Formula & Symmetry & Theory & Static ε$_{r}$ \\
\hline
ZnPt$_{3}$O$_{6}$ & #65 & DFT-r2SCAN & 16 \\